Relaxed structures from a DFT study of these cases:
- a Si dangling bond (backed by two Si and one Ge) with added F near the interface of nitrided SiO2 on Si0.75Ge0.25(110) strained to Si
- a Si dangling bond (backed by two Si and one Ge) near the interface of nitrided SiO2 on Si0.75Ge0.25(110) strained to Si

They can include metastable forms and reference structures, such as a clean host or a free molecule. Learned potentials proposed many of the starting structures, and made any amorphous part.

A periodic cell (FGe24H4N8O68Si131, charge +1), relaxed in r2SCAN:
236
Lattice="10.8886 0 0 0 11.5491 0 -0.7137 -0.4219 31.6983" pbc="T T T"
Si 1.326 7.767 0.476
Si 2.5 5.638 0.65
Si 7.746 1.776 0.844
Si 2.787 9.541 0.831
Si 7.925 5.509 0.891
Si 6.656 7.488 0.879
Si 1.205 11.343 0.944
Si 6.532 11.345 0.901
Si 2.297 1.881 1.044
Si 7.934 9.447 0.986
Si 6.486 3.69 1.12
Si 1.041 3.861 1.075
Ge 10.76 7.599 2.564
Si 9.288 1.783 2.691
Si 3.749 5.722 2.713
Si 9.282 5.691 2.794
Ge 5.278 7.532 2.841
Si 3.94 9.5 2.83
Si 5.2 11.433 2.85
Si 10.684 11.416 2.846
Si 3.747 1.739 2.9
Si 10.567 3.757 2.929
Si 9.317 9.508 2.864
Ge 5.055 3.737 2.962
Si 7.909 1.818 4.644
Si 2.472 5.672 4.696
Si 7.932 5.663 4.74
Si 1.093 7.554 4.669
Ge 2.469 9.493 4.7
Si 6.57 3.746 4.791
Si 1.117 3.756 4.782
Si 6.573 7.551 4.835
Ge 7.933 9.503 4.809
Si 1.06 11.418 4.808
Si 6.56 11.462 4.765
Ge 2.444 1.786 4.861
Si 3.866 5.651 6.636
Si 10.585 7.561 6.596
Si 3.894 9.509 6.628
Ge 9.226 1.817 6.653
Si 5.275 3.764 6.744
Si 9.258 5.657 6.67
Si 5.261 11.422 6.747
Si 10.579 11.423 6.691
Ge 3.892 1.821 6.807
Ge 10.687 3.759 6.755
Si 5.213 7.571 6.751
Si 9.275 9.494 6.773
Si 2.215 9.494 8.226
Si 1.015 7.534 8.536
Ge 1.053 -0.044 8.635
Ge 2.527 5.678 8.626
Si 7.938 1.799 8.681
Si 1.156 3.72 8.726
Si 6.588 3.718 8.684
Ge 7.951 5.673 8.671
Si 6.566 7.619 8.703
Si 7.966 9.503 8.726
Si 6.608 11.412 8.694
Si 2.528 1.826 8.756
F 3.053 9.385 9.766
Si 9.32 1.792 10.618
Ge 5.231 3.741 10.642
Si 3.875 5.704 10.614
Si -0.153 7.649 10.611
Si -0.205 -0.132 10.671
Ge 5.315 -0.062 10.731
Si 3.828 1.807 10.716
Si -0.173 3.689 10.65
Ge 9.383 5.672 10.659
Si 5.344 7.525 10.712
Si 9.324 9.513 10.659
Si 4.167 9.47 11.117
Si 1.202 -0.121 12.586
Si 7.996 1.819 12.572
Si 1.16 3.695 12.588
Si 6.612 3.696 12.597
Ge 2.511 5.67 12.56
Si 1.154 7.631 12.595
Si 6.655 -0.07 12.723
Si 2.546 1.792 12.681
Ge 7.996 5.641 12.671
Si 6.63 7.576 12.664
Ge 8.006 9.516 12.668
Si 2.557 9.517 12.783
Ge 9.327 1.817 14.542
Si -0.19 3.749 14.498
Si 5.263 3.67 14.508
Ge 3.955 5.655 14.525
Ge -0.142 -0.147 14.563
Si 3.891 1.769 14.646
Si 9.383 5.664 14.607
Si -0.184 7.599 14.553
Si 5.294 7.636 14.585
Si 5.33 -0.103 14.693
Si 9.352 9.495 14.652
Si 3.951 9.56 14.665
Si 1.144 3.731 16.383
Si 6.566 3.697 16.427
Si 2.53 5.603 16.41
Ge 1.302 7.622 16.437
Si 2.454 1.818 16.542
Ge 7.943 5.642 16.533
Si 6.701 7.662 16.467
Si 1.126 -0.122 16.586
Ge 7.968 1.797 16.569
Si 2.6 9.602 16.556
Si 6.63 -0.189 16.712
Si 8.109 9.519 16.662
Si 3.951 5.65 18.222
Si 5.242 3.727 18.334
Si -0.124 3.781 18.327
Si 9.462 5.703 18.347
Si 5.251 7.572 18.26
Si 0.013 7.511 18.404
Si 3.78 1.791 18.471
Si 9.373 1.884 18.488
Si 3.833 9.391 18.532
Si -0.231 -0.066 18.564
Si 5.115 -0.096 18.592
Si 9.505 9.386 18.638
O 1.004 3.982 19.527
O 6.363 4.02 19.543
H 8.503 1.955 19.695
O 3.22 5.854 19.681
O 5.999 7.456 19.715
O 2.78 8.913 19.717
O 0.77 0.214 19.835
O 9.073 5.943 19.953
N 0.673 7.097 20.008
O 8.645 9.037 20.005
O 5.673 0.431 20.102
N 3.193 1.424 20.126
Si 1.869 8.073 20.793
Si 1.697 1.047 20.861
Si 10.303 6.34 20.983
Si 4.649 1.304 21.069
Si 6.03 4.053 21.143
Si 1.079 3.913 21.157
Si 3.467 5.687 21.28
Si 5.941 7.144 21.299
O 4.981 2.859 21.352
O 0.915 2.336 21.492
Si 8.566 8.464 21.533
N 5.213 5.557 21.563
O 1.118 9.244 21.634
O 2.54 4.417 21.685
N -0.203 4.872 21.815
O 7.447 7.326 21.78
O 7.366 3.576 21.939
N 2.834 7.161 21.946
O 9.861 7.574 21.949
O 2.051 0.115 22.116
O 5.151 8.309 22.109
O 8.316 9.77 22.423
O 4.696 0.657 22.537
O 8.252 0.91 22.556
Si 1.732 10.233 22.752
Si 7.828 2.431 23.024
Si 3.822 8.132 23.022
O 3.095 9.547 23.297
Si 10.032 4.495 23.384
Si 8.056 11.035 23.37
O 9.207 3.09 23.591
Si 5.529 0.769 23.922
O 9.007 5.65 23.861
O 0.679 10.462 23.917
O 6.496 2.117 23.962
O 6.548 11.052 23.975
O 0.51 4.469 24.266
O 4.248 7.56 24.476
O 9.066 10.873 24.611
O 6.77 6.845 24.722
O 4.418 0.69 25.106
Si -0.321 10.646 25.14
Si 8.187 6.175 25.161
Si 5.358 6.972 25.503
Si 0.948 5.203 25.63
O 0.816 6.838 25.577
O 9.072 7.338 25.848
O 4.856 5.51 25.92
O 0.058 0.433 25.976
O 2.41 4.655 26.055
H 7.915 5.067 26.085
O -0.169 9.328 26.077
Si -0.34 7.738 26.337
Si 4.124 -0.072 26.505
O 4.909 10.085 26.486
O -0.23 4.786 26.668
Si 3.847 4.682 26.834
O 5.577 7.731 26.93
O 2.587 11.103 26.913
O 4.638 3.276 27.039
Si -0.439 0.831 27.46
O 8.96 0.194 27.603
Si 5.609 9.187 27.62
O 4.745 0.79 27.716
O -0.446 2.412 27.702
O 7.12 9.728 27.814
O -0.24 7.439 27.928
Si -0.187 3.963 28.039
Si 4.835 2.28 28.301
O 3.598 5.32 28.311
Si 1.88 10.761 28.346
O 0.597 0.167 28.524
Si 8.192 10.679 28.543
O 1.485 9.213 28.602
O 1.264 4.198 28.688
O 9.601 4.567 29.061
Si 0.711 7.887 29.146
O 4.809 9.233 29.061
O 6.186 2.286 29.193
O 9.32 9.716 29.19
O 3.613 2.678 29.267
Si 2.331 5.235 29.325
O 1.797 6.743 29.461
O 2.955 11.073 29.535
O 7.44 -0.013 29.692
O 8.595 2.396 29.962
Si 7.258 1.528 30.168
Si 3.991 10.023 30.231
Si 9.113 3.852 30.422
H 2.674 0.97 30.712
N -0.117 8.025 30.67
Si 9.65 9.332 30.718
Si 3.405 3.088 30.814
N 2.639 4.644 30.91
O 8.049 4.804 31.183
O 3.109 9.071 31.218
O 4.957 10.903 31.183
N 2.582 1.729 31.383
O -0.536 3.529 31.385
H 5.028 7.106 31.401
O 8.266 8.915 31.42
O -0.605 10.655 31.427
O 4.855 3.319 31.47

A periodic cell (FGe24H4N8O68Si131, charge +1), relaxed in r2SCAN:
236
Lattice="10.8886 0 0 0 11.5491 0 -0.7137 -0.4219 31.6983" pbc="T T T"
Si 1.37 7.773 0.488
Si 2.543 5.642 0.651
Si 7.789 1.779 0.839
Si 2.836 9.542 0.839
Si 7.981 5.513 0.899
Si 6.711 7.491 0.865
Si 6.575 11.349 0.895
Si 7.979 9.454 0.991
Si 1.261 11.348 0.955
Si 2.362 1.884 1.051
Si 6.538 3.698 1.123
Si 1.093 3.856 1.072
Ge 10.815 7.606 2.586
Si 9.341 1.784 2.686
Si 3.804 5.723 2.712
Si 9.342 5.694 2.799
Ge 5.334 7.534 2.821
Si 3.994 9.501 2.834
Si 5.257 11.432 2.844
Si 3.814 1.743 2.905
Si 10.621 3.757 2.922
Si 9.368 9.513 2.867
Si 10.738 11.419 2.858
Ge 5.123 3.744 2.975
Si 7.98 1.813 4.651
Si 2.523 5.677 4.691
Si 1.156 7.567 4.695
Ge 2.537 9.496 4.711
Si 1.181 3.754 4.765
Si 6.648 3.753 4.808
Si 8.014 5.679 4.754
Si 6.636 7.55 4.808
Ge 7.997 9.504 4.817
Si 1.12 11.411 4.821
Si 6.622 11.465 4.752
Ge 2.499 1.782 4.854
Si 3.907 5.656 6.632
Si 3.942 9.511 6.637
Ge 9.319 1.798 6.655
Ge -0.141 3.755 6.728
Si 5.309 3.765 6.736
Si 9.373 5.682 6.672
Si 5.265 7.574 6.704
Si 10.713 7.6 6.676
Si 5.31 11.422 6.716
Si 10.688 11.399 6.742
Ge 3.931 1.818 6.807
Si 9.348 9.498 6.78
Si 2.559 9.496 8.518
Si 6.671 -0.109 8.642
Ge 8.023 5.638 8.63
Ge 2.543 5.66 8.616
Si 1.168 7.606 8.639
Si 6.66 7.574 8.61
Ge 1.175 -0.109 8.701
Si 2.54 1.835 8.746
Si 7.987 1.82 8.651
Si 1.166 3.717 8.716
Si 6.61 3.72 8.676
Si 7.999 9.506 8.702
Si 4.172 9.467 10.185
Si 5.363 7.521 10.544
Ge 5.302 -0.063 10.627
Si 9.312 1.798 10.614
Si -0.175 3.691 10.641
Ge 5.232 3.746 10.639
Si 3.877 5.711 10.585
Si -0.157 7.65 10.628
Si -0.217 -0.125 10.662
Si 3.828 1.815 10.692
Ge 9.38 5.673 10.655
Si 9.32 9.514 10.655
F 3.138 9.272 11.583
Si 7.936 1.795 12.544
Ge 2.492 5.701 12.548
Si 1.085 -0.047 12.629
Si 1.145 3.709 12.578
Si 6.586 3.697 12.592
Ge 7.93 5.67 12.638
Si 6.546 7.615 12.579
Ge 7.969 9.513 12.647
Si 6.578 -0.104 12.668
Si 2.532 1.799 12.669
Si 0.99 7.57 12.697
Si 2.202 9.527 13.05
Ge 9.237 1.824 14.539
Si -0.251 3.747 14.473
Si 5.223 3.673 14.497
Ge 3.908 5.653 14.521
Si 5.232 7.64 14.53
Ge -0.238 -0.131 14.615
Si 3.845 1.777 14.643
Si 9.271 5.633 14.617
Si -0.315 7.556 14.637
Si 5.269 -0.101 14.661
Si 9.275 9.49 14.66
Si 3.883 9.564 14.668
Si 1.075 3.73 16.37
Si 6.489 3.691 16.437
Si 2.474 5.595 16.403
Si 6.632 7.665 16.43
Si 2.399 1.824 16.538
Ge 7.859 5.631 16.55
Ge 1.24 7.61 16.457
Si 1.075 -0.119 16.603
Ge 7.897 1.801 16.574
Si 2.538 9.594 16.567
Si 6.562 -0.192 16.695
Si 8.039 9.519 16.668
Si 3.891 5.646 18.221
Si 5.198 7.563 18.239
Si 5.175 3.72 18.341
Si -0.184 3.781 18.324
Si 9.399 5.703 18.354
Si -0.043 7.507 18.419
Si 3.717 1.79 18.475
Si 9.316 1.882 18.486
Si 3.785 9.382 18.538
Si -0.283 -0.065 18.575
Si 5.053 -0.096 18.581
Si 9.449 9.387 18.642
O 0.95 3.978 19.52
O 6.313 4.008 19.535
H 8.45 1.952 19.696
O 3.167 5.869 19.68
O 5.981 7.43 19.678
O 2.733 8.904 19.72
O 0.713 0.213 19.85
O 9.023 5.935 19.965
N 0.622 7.093 20.016
O 8.599 9.043 20.014
O 5.623 0.43 20.087
N 3.143 1.419 20.131
Si 1.823 8.064 20.799
Si 1.647 1.044 20.87
Si 10.255 6.336 20.992
Si 4.607 1.299 21.067
Si 5.991 4.046 21.137
Si 1.038 3.911 21.151
Si 3.425 5.685 21.277
Si 5.904 7.14 21.268
O 4.941 2.853 21.351
O 0.868 2.337 21.494
N 5.174 5.555 21.548
Si 8.526 8.468 21.542
O 1.078 9.241 21.636
O 2.504 4.409 21.67
N -0.237 4.872 21.819
O 7.4 7.333 21.774
O 7.333 3.574 21.928
N 2.791 7.153 21.952
O 9.816 7.57 21.956
O 2.005 0.115 22.125
O 5.1 8.313 22.052
O 8.294 9.771 22.438
O 4.67 0.648 22.532
O 8.235 0.913 22.558
Si 1.699 10.226 22.753
Si 7.802 2.435 23.018
Si 3.797 8.135 23.003
O 3.07 9.548 23.282
Si 10.015 4.496 23.394
Si 8.04 11.042 23.38
O 9.177 3.098 23.591
Si 5.506 0.771 23.916
O 6.468 2.122 23.95
O 9 5.657 23.873
O 0.649 10.438 23.922
O 6.529 11.059 23.976
O 0.499 4.467 24.266
O 4.257 7.578 24.452
O 9.049 10.887 24.623
O 6.775 6.862 24.717
O 4.4 0.696 25.103
Si 8.178 6.177 25.174
Si -0.338 10.642 25.151
Si 5.359 6.987 25.489
Si 0.95 5.204 25.627
O 0.81 6.839 25.575
O 4.854 5.524 25.895
O 9.068 7.326 25.878
O 0.07 0.426 25.976
O 2.417 4.659 26.042
H 7.891 5.065 26.087
O -0.19 9.325 26.089
Si -0.341 7.733 26.351
Si 4.139 -0.066 26.508
O 4.954 10.11 26.486
O -0.217 4.784 26.673
Si 3.857 4.691 26.82
O 5.577 7.743 26.917
O 2.61 11.087 26.918
O 4.659 3.29 27.027
Si -0.416 0.828 27.463
O 8.983 0.191 27.606
Si 5.638 9.194 27.617
O 4.755 0.807 27.712
O -0.417 2.409 27.701
O 7.157 9.711 27.821
O -0.223 7.437 27.94
Si -0.156 3.958 28.043
Si 4.865 2.297 28.293
O 3.618 5.332 28.295
Si 1.904 10.756 28.353
O 0.623 0.166 28.525
Si 8.22 10.674 28.549
O 1.508 9.209 28.604
O 1.3 4.192 28.68
O 9.642 4.564 29.071
O 4.836 9.24 29.055
O 6.222 2.293 29.177
Si 0.735 7.884 29.154
O 9.359 9.728 29.201
O 3.654 2.702 29.268
Si 2.361 5.234 29.321
O 1.819 6.738 29.461
O 2.98 11.072 29.54
O 7.459 -0.011 29.686
O 8.629 2.394 29.954
Si 7.287 1.532 30.16
Si 4.025 10.026 30.233
Si 9.16 3.84 30.429
H 2.724 0.979 30.709
N -0.079 8.03 30.682
Si 9.696 9.344 30.729
Si 3.453 3.101 30.819
N 2.678 4.652 30.907
O 8.108 4.798 31.196
O 3.152 9.068 31.219
O 4.995 10.906 31.178
N 2.64 1.734 31.385
O -0.484 3.498 31.379
H 5.098 7.107 31.375
O 8.311 8.931 31.427
O -0.551 10.665 31.436
O 4.901 3.339 31.476

A periodic cell (FGe24H4N8O68Si131, charge +1), relaxed in r2SCAN:
236
Lattice="10.8886 0 0 0 11.5491 0 -0.7137 -0.4219 31.6983" pbc="T T T"
Si 1.328 7.772 0.476
Si 2.509 5.641 0.626
Si 7.746 1.771 0.844
Si 7.93 5.513 0.895
Si 6.661 7.494 0.882
Si 2.788 9.541 0.857
Si 6.526 11.347 0.898
Si 2.302 1.886 1.048
Si 7.932 9.454 0.984
Si 1.209 11.345 0.965
Si 6.494 3.69 1.123
Si 1.045 3.866 1.068
Si 3.777 5.723 2.648
Ge 10.757 7.613 2.565
Si 9.283 1.776 2.696
Si 9.285 5.697 2.803
Ge 5.287 7.542 2.848
Si 5.194 11.432 2.845
Si 3.754 1.747 2.904
Si 10.556 3.752 2.911
Si 3.932 9.5 2.871
Si 9.308 9.513 2.867
Si 10.686 11.413 2.869
Ge 5.078 3.739 2.977
Si 2.447 5.674 4.568
Si 7.913 1.801 4.658
Si 1.096 7.579 4.668
Si 1.112 3.747 4.753
Si 6.591 3.752 4.824
Si 7.952 5.68 4.763
Ge 2.495 9.495 4.779
Ge 7.927 9.511 4.814
Si 1.066 11.405 4.835
Si 6.546 11.461 4.76
Ge 2.443 1.78 4.861
Si 6.571 7.55 4.852
Si 3.85 5.65 6.456
Si 10.612 7.626 6.622
Ge 9.238 1.76 6.669
Ge 10.64 3.739 6.707
Si 9.286 5.697 6.696
Si 3.879 9.507 6.743
Si 5.268 11.405 6.75
Ge 3.89 1.803 6.807
Si 5.245 3.759 6.754
Si 5.195 7.574 6.763
Si 9.263 9.522 6.782
Si 10.654 11.393 6.765
Ge 2.122 5.638 8.101
Si 1.038 7.681 8.592
Si 7.929 1.805 8.685
Si 1.074 3.621 8.705
Si 6.58 3.732 8.693
Ge 7.952 5.674 8.676
Si 6.55 7.598 8.723
Si 2.561 9.469 8.687
Si 7.946 9.5 8.731
Ge 1.158 11.415 8.723
Si 6.599 11.422 8.701
Si 2.546 1.811 8.768
F 3.58 5.824 9.417
Si 9.308 1.791 10.624
Si -0.178 7.627 10.63
Si -0.21 -0.119 10.68
Ge 5.235 -0.131 10.686
Si 3.844 1.81 10.728
Si -0.195 3.693 10.668
Ge 5.334 3.668 10.733
Ge 9.358 5.668 10.666
Si 3.855 9.462 10.673
Si 9.323 9.517 10.662
Si 5.377 7.684 10.77
Si 4.195 5.709 10.993
Si 1.18 -0.124 12.596
Si 8.003 1.768 12.586
Si 1.163 3.681 12.59
Ge 2.483 5.676 12.604
Si 1.138 7.649 12.597
Si 2.548 9.523 12.62
Si 6.602 -0.093 12.68
Si 2.544 1.78 12.681
Si 6.68 3.665 12.672
Ge 7.979 5.668 12.678
Si 6.663 7.651 12.695
Ge 8.043 9.558 12.696
Si -0.207 3.744 14.49
Si 5.262 3.663 14.527
Ge -0.114 -0.143 14.597
Si 3.888 1.764 14.646
Ge 9.332 1.789 14.554
Ge 3.969 5.66 14.552
Si 9.379 5.672 14.604
Si -0.184 7.602 14.561
Si 5.292 7.658 14.582
Si 3.923 9.563 14.551
Si 5.317 -0.114 14.671
Si 9.373 9.514 14.675
Si 1.136 3.73 16.376
Si 6.567 3.696 16.442
Si 2.523 5.602 16.421
Ge 1.306 7.627 16.436
Si 2.458 1.825 16.546
Ge 7.939 5.647 16.529
Si 6.698 7.67 16.466
Si 2.62 9.598 16.493
Si 1.152 -0.126 16.605
Ge 7.96 1.79 16.57
Si 6.614 -0.195 16.699
Si 8.107 9.525 16.667
Si 3.952 5.649 18.224
Si 5.246 3.728 18.345
Si -0.13 3.783 18.324
Si 9.461 5.709 18.342
Si 5.254 7.572 18.259
Si 0.013 7.516 18.399
Si 3.778 1.799 18.476
Si 9.374 1.878 18.483
Si 3.835 9.389 18.497
Si -0.222 -0.068 18.57
Si 5.104 -0.095 18.584
Si 9.503 9.39 18.639
O 1 3.984 19.523
O 6.366 4.027 19.552
H 8.511 1.945 19.696
O 3.221 5.858 19.68
O 5.994 7.458 19.719
O 2.764 8.912 19.669
O 0.761 0.22 19.853
O 9.072 5.954 19.948
N 0.672 7.101 20.002
O 8.643 9.041 20.004
O 5.664 0.424 20.098
N 3.189 1.428 20.13
Si 1.873 8.082 20.772
Si 1.693 1.056 20.87
Si 10.302 6.349 20.978
Si 4.647 1.303 21.069
Si 6.027 4.056 21.15
Si 1.076 3.921 21.153
Si 3.466 5.695 21.279
Si 5.941 7.146 21.303
O 4.981 2.859 21.352
O 0.913 2.347 21.497
Si 8.565 8.468 21.532
N 5.21 5.56 21.569
O 1.131 9.26 21.613
O 2.535 4.429 21.685
N -0.209 4.879 21.809
O 7.449 7.326 21.779
O 7.362 3.581 21.949
N 2.838 7.176 21.932
O 9.864 7.583 21.946
O 2.046 0.13 22.131
O 5.157 8.315 22.115
O 8.311 9.773 22.422
O 4.697 0.658 22.538
O 8.249 0.912 22.559
Si 1.732 10.238 22.747
Si 7.826 2.433 23.029
Si 3.822 8.141 23.018
O 3.095 9.556 23.294
Si 10.027 4.5 23.378
Si 8.053 11.036 23.371
O 9.207 3.093 23.592
Si 5.528 0.769 23.924
O 8.999 5.653 23.854
O 0.669 10.444 23.908
O 6.495 2.118 23.967
O 6.546 11.052 23.977
O 0.508 4.477 24.256
O 4.241 7.564 24.474
O 9.063 10.872 24.611
O 6.765 6.852 24.721
O 4.417 0.687 25.109
Si -0.323 10.64 25.135
Si 8.18 6.177 25.155
Si 5.351 6.973 25.5
Si 0.944 5.201 25.625
O 0.815 6.837 25.583
O 9.069 7.337 25.844
O 4.852 5.508 25.908
O 0.06 0.428 25.968
O 2.406 4.648 26.045
H 7.907 5.069 26.077
O -0.172 9.326 26.077
Si -0.344 7.737 26.337
Si 4.128 -0.074 26.508
O 4.919 10.087 26.493
O -0.238 4.779 26.657
Si 3.844 4.678 26.823
O 5.566 7.727 26.932
O 2.592 11.097 26.916
O 4.639 3.274 27.034
Si -0.442 0.824 27.451
O 8.958 0.182 27.592
Si 5.606 9.18 27.628
O 4.749 0.79 27.719
O -0.459 2.405 27.693
O 7.121 9.71 27.832
O -0.254 7.441 27.929
Si -0.196 3.956 28.028
Si 4.84 2.281 28.299
O 3.592 5.319 28.297
Si 1.878 10.756 28.345
O 0.595 0.164 28.518
Si 8.193 10.674 28.544
O 1.484 9.208 28.599
O 1.26 4.188 28.669
O 9.596 4.564 29.052
Si 0.704 7.885 29.145
O 4.799 9.227 29.066
O 6.191 2.293 29.193
O 9.329 9.726 29.198
O 3.619 2.677 29.266
Si 2.323 5.228 29.306
O 1.785 6.734 29.45
O 2.946 11.067 29.541
O 7.442 -0.008 29.686
O 8.598 2.398 29.971
Si 7.26 1.529 30.168
Si 3.987 10.022 30.239
Si 9.119 3.856 30.421
H 2.666 0.968 30.71
N -0.114 8.029 30.673
Si 9.656 9.339 30.726
Si 3.404 3.086 30.812
N 2.634 4.64 30.889
O 8.062 4.809 31.191
O 3.116 9.079 31.246
O 4.959 10.911 31.174
N 2.58 1.727 31.381
O -0.518 3.537 31.369
H 5.026 7.106 31.409
O 8.269 8.923 31.423
O -0.598 10.656 31.445
O 4.845 3.323 31.486

A periodic cell (FGe24H4N8O68Si131, charge +1), relaxed in r2SCAN:
236
Lattice="10.8886 0 0 0 11.5491 0 -0.7137 -0.4219 31.6983" pbc="T T T"
Si 1.369 7.776 0.487
Si 2.546 5.645 0.635
Si 7.788 1.777 0.838
Si 7.986 5.518 0.904
Si 6.715 7.497 0.868
Si 2.835 9.542 0.858
Si 6.57 11.351 0.901
Si 7.98 9.461 0.992
Si 1.268 11.352 0.954
Si 2.368 1.888 1.053
Si 6.543 3.701 1.116
Si 1.097 3.858 1.075
Ge 10.815 7.613 2.585
Si 9.342 1.779 2.684
Si 3.814 5.725 2.67
Si 9.345 5.698 2.806
Ge 5.335 7.541 2.825
Si 3.814 1.747 2.911
Si 10.617 3.754 2.924
Si 3.985 9.502 2.869
Si 9.371 9.52 2.864
Si 5.253 11.431 2.856
Si 10.747 11.419 2.855
Ge 5.126 3.744 2.965
Si 7.982 1.803 4.65
Si 2.513 5.676 4.618
Si 1.156 7.573 4.693
Si 6.66 3.746 4.792
Si 1.168 3.755 4.774
Si 8.012 5.683 4.76
Si 6.641 7.562 4.81
Ge 2.545 9.496 4.774
Ge 8.005 9.51 4.815
Si 1.125 11.411 4.821
Si 6.615 11.46 4.768
Ge 2.495 1.786 4.861
Si 3.946 5.657 6.489
Ge 9.313 1.784 6.661
Si 5.318 3.752 6.71
Ge 10.727 3.76 6.749
Si 9.354 5.696 6.692
Si 5.268 7.592 6.704
Si 10.712 7.599 6.676
Si 3.922 9.511 6.739
Si 5.308 11.41 6.742
Si 10.695 11.399 6.737
Ge 3.934 1.811 6.811
Si 9.352 9.503 6.779
Ge 2.574 5.66 8.412
Si 6.643 3.705 8.64
Ge 7.987 5.672 8.649
Si 1.181 7.601 8.626
Si 6.626 7.629 8.641
Si 2.54 1.821 8.749
Si 7.983 1.788 8.66
Si 1.199 3.722 8.711
Si 2.559 9.49 8.664
Si 8.008 9.52 8.706
Ge 1.164 11.428 8.7
Si 6.626 11.421 8.698
Si 4.135 5.699 10.182
Si 9.33 1.804 10.612
Si -0.161 3.711 10.64
Ge 5.289 3.693 10.608
Si -0.146 7.61 10.62
Si 5.315 7.649 10.589
Si 3.836 9.465 10.635
Si -0.206 -0.119 10.664
Ge 5.221 -0.131 10.674
Si 3.826 1.81 10.698
Ge 9.366 5.667 10.658
Si 9.343 9.504 10.655
F 2.849 5.755 11.284
Si 7.945 1.792 12.538
Si 1.162 -0.133 12.583
Si 6.601 3.699 12.593
Ge 7.942 5.666 12.644
Si 6.555 7.596 12.585
Si 2.533 9.506 12.611
Ge 7.965 9.514 12.641
Si 6.576 -0.095 12.655
Si 2.53 1.776 12.676
Si 1.034 3.598 12.667
Si 1.001 7.719 12.69
Ge 2.111 5.666 13.113
Si 5.231 3.639 14.496
Si 10.552 3.7 14.547
Si 5.26 7.671 14.537
Si 3.883 9.566 14.545
Ge -0.186 -0.153 14.564
Si 3.848 1.752 14.646
Ge 9.214 1.757 14.554
Ge 3.981 5.654 14.608
Si 9.299 5.669 14.607
Si -0.313 7.639 14.632
Si 5.289 -0.119 14.657
Si 9.248 9.533 14.672
Si 1.073 3.713 16.383
Si 6.514 3.686 16.43
Si 2.454 5.596 16.439
Ge 1.246 7.633 16.448
Si 6.644 7.668 16.444
Si 2.403 1.812 16.54
Ge 7.878 5.641 16.54
Si 2.571 9.599 16.485
Si 1.082 -0.134 16.583
Ge 7.887 1.768 16.589
Si 6.535 -0.204 16.715
Si 8.033 9.534 16.685
Si 3.896 5.646 18.23
Si 5.198 7.569 18.24
Si 5.186 3.72 18.332
Si -0.18 3.775 18.336
Si 9.411 5.703 18.349
Si -0.037 7.512 18.413
Si 3.716 1.795 18.478
Si 9.322 1.869 18.487
Si 3.778 9.384 18.498
Si -0.268 -0.071 18.566
Si 5.034 -0.101 18.589
Si 9.454 9.39 18.644
O 0.954 3.977 19.53
O 6.315 4.019 19.532
H 8.464 1.931 19.704
O 3.175 5.854 19.689
O 5.966 7.437 19.686
O 2.712 8.893 19.666
O 0.723 0.221 19.841
O 9.028 5.941 19.957
N 0.626 7.091 20.009
O 8.602 9.047 20.014
O 5.609 0.419 20.096
N 3.141 1.436 20.136
Si 1.83 8.068 20.779
Si 1.647 1.052 20.872
Si 10.258 6.34 20.987
Si 4.603 1.304 21.071
Si 5.995 4.051 21.136
Si 1.038 3.914 21.161
O 4.947 2.858 21.346
Si 3.429 5.686 21.287
Si 5.904 7.145 21.276
O 0.865 2.341 21.502
Si 8.529 8.471 21.541
N 5.178 5.558 21.556
O 1.092 9.25 21.614
O 2.501 4.416 21.687
N -0.241 4.877 21.819
O 7.404 7.335 21.77
O 7.336 3.575 21.925
N 2.799 7.165 21.94
O 9.821 7.575 21.951
O 2.004 0.121 22.125
O 5.107 8.32 22.067
O 8.296 9.773 22.438
O 4.66 0.66 22.539
O 8.235 0.915 22.559
Si 1.696 10.229 22.745
Si 7.801 2.437 23.018
Si 3.796 8.141 23.006
O 3.064 9.552 23.285
Si 10.009 4.502 23.393
Si 8.038 11.044 23.38
O 9.175 3.102 23.593
Si 5.504 0.774 23.919
O 8.991 5.661 23.869
O 0.632 10.431 23.904
O 6.468 2.125 23.95
O 6.525 11.061 23.97
O 0.494 4.472 24.263
O 4.246 7.578 24.456
O 9.043 10.887 24.625
O 6.768 6.87 24.718
O 4.403 0.695 25.11
Si -0.341 10.64 25.145
Si 8.172 6.183 25.171
Si 5.351 6.987 25.491
Si 0.947 5.202 25.626
O 0.809 6.838 25.578
O 4.852 5.52 25.888
O 9.065 7.329 25.872
O 0.072 0.423 25.969
O 2.414 4.654 26.035
H 7.885 5.071 26.085
O -0.188 9.324 26.083
Si -0.344 7.734 26.349
Si 4.141 -0.069 26.513
O 4.957 10.106 26.49
O -0.222 4.781 26.671
Si 3.855 4.685 26.813
O 5.566 7.738 26.923
O 2.612 11.084 26.923
O 4.658 3.285 27.022
Si -0.418 0.822 27.457
O 8.982 0.181 27.596
Si 5.633 9.189 27.624
O 4.758 0.803 27.718
O -0.426 2.404 27.694
O 7.155 9.7 27.829
O -0.233 7.44 27.938
Si -0.16 3.952 28.039
Si 4.867 2.296 28.291
O 3.614 5.329 28.286
Si 1.903 10.752 28.357
O 0.621 0.163 28.521
Si 8.22 10.67 28.547
O 1.507 9.205 28.604
O 1.3 4.18 28.668
O 9.645 4.561 29.072
O 4.83 9.238 29.062
O 6.226 2.296 29.173
Si 0.729 7.882 29.152
O 9.362 9.73 29.2
O 3.657 2.699 29.265
Si 2.355 5.228 29.309
O 1.809 6.729 29.45
O 2.974 11.065 29.549
O 7.461 -0.009 29.68
O 8.629 2.396 29.959
Si 7.287 1.532 30.159
Si 4.022 10.024 30.243
Si 9.164 3.842 30.433
H 2.737 0.98 30.717
N -0.079 8.032 30.683
Si 9.7 9.35 30.729
Si 3.459 3.104 30.815
N 2.675 4.649 30.893
O 8.116 4.804 31.201
O 3.159 9.069 31.242
O 4.994 10.91 31.182
N 2.654 1.737 31.391
O -0.481 3.496 31.382
H 5.103 7.11 31.378
O 8.313 8.944 31.428
O -0.54 10.669 31.432
O 4.908 3.354 31.467
